Simulation summary

## Ga₂Al₂N₂PAs (space group Amm2), superlattice, 1/1 stacking
GGA-PBEsol results
mean density of states in a window of roughly ±0.4 eV centred on EF: 0.104 states/eV per atom

## ordered Ta₀.₅Nb₀.₅Ir₃ (space group P6̄m2), superlattice, 1/1 stacking
PBEsol+DMFT results
long-time d-shell moment in the paramagnet (maximum over sites): 0.030 μ_B
maximum instantaneous local moment of a d shell: 1.700 μ_B
quasiparticle mass enhancement factor m*/mb: 1.005

## TiTaCN (space group C2/m)
r²SCAN results
mean density of states in a window of roughly ±0.4 eV centred on EF: 0.359 states/eV per atom

## ordered Mo₀.₅W₀.₅Cr₅ (space group Pmmm), superlattice, 1/1 stacking
r²SCAN results
mean atomic volume: 12.1 A^3/atom

## Rh₃Hf₂ (space group I4/mmm)
rSCAN results
remark: doubtful: it includes the strain energy of another functional's geometry
formation energy: -0.87 eV per atom

## ZnRuY₂C (space group P4/mmm)
r²SCAN+SOC results
remark: doubtful: it includes the strain energy of another functional's geometry
formation energy: -0.51 eV per atom

## CoCr₃Ta₂ (space group R3̄m)
SOGGA results
remark: doubtful
net magnetic moment μ: 0.16 μ_B/atom

## RuFe₂Cr (space group I4̄m2)
LDA results
mean density of states in a window of roughly ±0.4 eV centred on EF: 1.451 states/eV per atom
largest local spin magnetic moment μ_spin: 0.000 μ_B